r2SCAN run on Ca2ScPt7Ge3 (I-4m2) finished: volume = 18.2 Å³/atom
r²SCAN+U run on Co₃TeO₈ (P6₃mc) finished: bulk over shear modulus = 1.65, longitudinal sound speed = 6.81 km/s, transverse sound speed = 3.94 km/s, mean sound speed = 4.38 km/s, Debye temperature = 601 K, minimum lattice thermal conductivity = 1.7 W/(m K)
r²SCAN+rVV10 run on Eu₂(C₄O₄)₂(C₂O₄)·4H₂O (P2₁/c) finished: formation energy = -1.22 eV/atom
r²SCAN+rVV10 run on K₃AgSe₄ (potassium silver selenide) (Immm) finished: states at the Fermi level = 0.47 per eV per atom
r2SCAN run on LiBa₂AgO₄ (lithium barium silver oxide) (P4/mmm) finished: distance to the next valence band = 0.31 eV
r2SCAN run on intermetallic CaCuSn (Pnma) finished: quadrupole coupling size (Cu) = 11.7 MHz, highest NQR line (Cu) = 5.86 MHz, field gradient Vzz (Sn) = 12.5 ×10²¹ V/m², field gradient's asymmetry (Sn) = 0.11
HSE06 run on MgNi₂Cl₆ (magnesium nickel chloride) (C2/m) finished: theoretical least direct gap = 4.42 eV
r²SCAN+rVV10 run on Rb2(SH)I (P21/m) finished: quadrupole coupling size (S) = 32.8 MHz, highest NQR line (S) = 16.4 MHz, field gradient Vzz (I) = -1.59 ×10²¹ V/m², field gradient's asymmetry (I) = 0.20, quadrupole coupling size (I) = 26.5 MHz, highest NQR line (I) = 7.87 MHz
r²SCAN+rVV10 run on CoVSe₂ (cobalt vanadium selenide) (P-4m2) finished: formation energy = -0.58 eV/atom
r2SCAN run on intermetallic Ca₂Cu₃ (Immm) finished: nearest neighbours (Cu–Cu) = 2.50 Å, nearest neighbours (Ca–Cu) = 3.05 Å
r2SCAN run on Sc6Fe2Pt (Immm) finished: states at Fermi level with spin-orbit coupling = 0.92 per eV per atom, cohesive energy with spin-orbit coupling = 4.59 eV/atom
r2SCAN run on CaMg2Zn (Cmcm) finished: interband ε2 (3 eV) = 3.5, interband ε2 (5 eV) = 2.9